compound & symmetry & system & expt. & functional & remark & result \\
\hline
rhombohedral scandium oxide & R$\bar{3}$c, no. 167 & - & - & mBEEF & doubtful: it includes the strain energy of another functional's geometry & ΔE relative to Pbca -21.20 meV/atom \\
HfTa4 & Fmmm & on the lattice of TiTa4 & - & rMS-RPBEl & - & density of states within about 0.2 eV of the Fermi energy 1.399 states/eV per atom \\
2H-strontium nickelate & - & at a pressure of 6 GPa & - & r2SCAN+rVV10 & - & mean atomic volume 11.1 Å³ per atom \\
MgTi2O4 & Cmcm & -3% biaxial strain in the (001) plane & - & PBEsol & - & mean atomic volume 9.3 Å³ per atom \\
K2HfBr5I & I4mm & - & - & TASK & doubtful & hole eff. mass (directional harmonic avg.) 0.974 m₀ \\
tetragonal PbZn$_4$S$_3$Se$_2$ & I4mm, no. 107 & - & - & PET-OMAD-S (machine-learned potential) & - & frequency of the lowest Γ-point optical mode (negative values denote imaginary frequencies) 13.88 cm⁻¹ \\
hexagonal TiBi & P6$_3$/mmc, no. 194 & starting model isostructural with NiAs & - & PBEsol & - & formation energy per atom -0.17 eV per atom \\
tetragonal SrZnTi$_2$N$_4$ & P4mm, no. 99 & - & - & r²SCAN & - & hole eff. mass (directional harmonic avg.) 0.433 m₀ \\
orthorhombic Sr$_2$CaBi$_2$ & Cmc2$_1$, no. 36 & (001) plane strained biaxially by +1% & - & r²SCAN & doubtful: it relaxed to a cell whose proportions differ from the given one's by over 8% & E(ε) − E(0) 0.972 meV/atom; mean biaxial stress (tension positive) 0.387 GPa \\
monoclinic C$_6$H$_6$IP & P2$_1$/m, no. 11 & -2.4% strain applied along the [010] axis & - & HSE03 & - & computed band gap E$_g$ 3.34 eV \\
Fe5Co4Ni & P4/m & - & - & MEAM (force field) & - & elastic modulus C$_{44}$ 152.9 GPa; ν$_{VRH}$ 0.344; longitudinal sound velocity v$_l$ (polycrystalline) 6.104 km/s; transverse sound velocity v$_t$ of the polycrystalline aggregate 2.976 km/s; elastic Debye temperature θ$_D$ 439.3 K \\
tetragonal Ag$_2$MgSiO$_4$ & I$\bar{4}$, no. 82 & at a pressure of 6 GPa & - & DD-RSH-CAM & - & computed band gap E$_g$ 3.80 eV \\
MnFeIn & Pnma & - & - & r²SCAN & - & formation energy per atom 0.08 eV per atom \\
orthorhombic Ni$_2$SbPO$_8$ & Imm2, no. 44 & - & - & PBEsol & - & density of states within about 0.4 eV of the Fermi energy 0.283 states/eV per atom; degree of spin polarisation around E$_F$ 7.97 %; largest on-site spin moment 0.850 Bohr magnetons \\
monoclinic ordered CdSe$_{0.125}$S$_{0.375}$Te$_{0.5}$ & Pm, no. 6 & at a pressure of 1 GPa & - & r²SCAN & - & mean atomic volume 29.9 Å³ per atom \\
TaPdNi2 & P4/mmm & - & - & PBEsol+DMFT & - & largest long-lived d-shell local moment in the paramagnetic state 0.088 Bohr magnetons; largest equal-time local magnetic moment of any d shell 1.034 Bohr magnetons; quasi-particle mass in units of the bare band mass 1.146 \\
rhombohedral ordered Hg$_{0.2}$Cd$_{0.8}$Se$_{0.4}$Te$_{0.6}$ & R3m, no. 160 & - & - & r²SCAN & - & hole eff. mass (directional harmonic avg.) 0.142 m₀ \\
tetragonal Na$_3$Ga & P4/mmm, no. 123 & - & - & MS-B86bl & - & density of states within about 0.2 eV of the Fermi energy 0.568 states/eV per atom; Fermi velocity averaged over the Fermi surface 6.555 10⁵ m/s \\
trigonal Ga$_4$Al$_2$PSb$_5$ & P3m1, no. 156 & - & - & HSEsol & - & computed band gap E$_g$ 0.40 eV \\
trigonal Eu$_2$CuH$_6$ & P$\bar{3}$m1, no. 164 & - & - & MACE-MPA-0 (machine-learned potential) & - & formation energy per atom -0.45 eV per atom \\
hexagonal YTlSeTe & P$\bar{6}$m2, no. 187 & - & - & PBEsol & - & formation energy per atom -1.19 eV per atom \\
Sr5O4Se & C2/m & - & - & r²SCAN & - & computed band gap E$_g$ 2.54 eV \\
monoclinic MgMnO$_2$ & P2$_1$/m, no. 11 & - & - & r²SCAN & doubtful & hole eff. mass (directional harmonic avg.) 4.498 m₀ \\
tetragonal Fe$_3$Ni$_2$ & P4/mmm, no. 123 & - & Fe0.6Ni0.4 (alloy, Fm-3m): ordered moment 2.44 μB (polycrystal, for Fe, 298 K, disordered, neutron scattering) & SCAN+rVV10 & - & density of states within about 0.2 eV of the Fermi energy 0.578 states/eV per atom; degree of spin polarisation around E$_F$ -54.71 %; largest on-site spin moment 2.834 Bohr magnetons \\
orthorhombic LiSnNO & Pmmn, no. 59 & - & - & WC & doubtful: it includes the strain energy of another functional's geometry & formation energy per atom -1.01 eV per atom \\
rhombohedral KInO$_2$ & R$\bar{3}$m, no. 166 & - & - & r²SCAN & - & formation energy per atom -1.53 eV per atom \\
tetragonal Rb$_3$SeO$_4$F & I4/mcm, no. 140 & with the lattice vectors of K$_3$SeO$_4$F & - & HSE06 & - & computed band gap E$_g$ 6.51 eV \\
FeO$_3$Tl & R$\bar{3}$ & [1$\bar{1}$00]–[11$\bar{2}$0] shear strain: +1.5% & - & HSE06 & - & net magnetization 0.01 μB/atom \\
orthorhombic TiSi$_2$O$_6$ & C222, no. 21 & at a pressure of 5 GPa & - & r²SCAN & - & mean atomic volume 15.0 Å³ per atom \\
monoclinic Cd$_3$SnSi$_2$O$_8$ & C2/m, no. 12 & - & - & r²SCAN & - & threshold energy for strong absorption (10 per micrometer) 2.316 eV; reflectance at 589 nm 17.89 %; index of refraction at 589 nm 2.466; 589 nm extinction coefficient 0.016; index of refraction at 193 nm 1.739; 193 nm extinction coefficient 0.828 \\
CaSnZn2O4 & P2/m & - & - & r²SCAN & - & hole eff. mass (directional harmonic avg.) 0.501 m₀ \\
tetragonal PdTa$_2$O$_6$ & P4$_2$/mnm, no. 136 & - & - & PET-OMat-S (machine-learned potential) & - & elastic modulus C$_{44}$ 53.50 GPa; ν$_{VRH}$ 0.334; longitudinal sound velocity v$_l$ (polycrystalline) 5.800 km/s; transverse sound velocity v$_t$ of the polycrystalline aggregate 2.896 km/s; elastic Debye temperature θ$_D$ 417.8 K \\